Simulation summary

| Formula | Symmetry | System | Theory | Remark | E_f [eV per atom] |
|---|---|---|---|---|---|
| ordered GaP0.75Sb0.25 | Amm2, #38 | - | PET-MAD-S 1.6+D3(BJ) (machine-learned potential) | - | -0.4 |
| Ge2ZrTiO6 | Fm-3m | - | SevenNet-0 (machine-learned potential) | - | -2.0 |
| CoPt2Cu | R3m, #160 | - | PET-OMat-S (machine-learned potential) | - | 0.0 |
| ordered Ba0.5Sr0.5FI | R-3m, #166 | - | DFT (PBEsol) | - | -2.7 |
| HgCdSTe | R3m | - | PET-OMat-S (machine-learned potential) | - | -0.3 |
| MoReTe4 | - | sheet | DFT (PBEsol) | doubtful | -0.1 |
| Eu2Os3Tl10 | P4/mbm | - | PBE+U | - | 0.4 |
| InGaSe2 | R3m | - | rVV10 | - | -0.5 |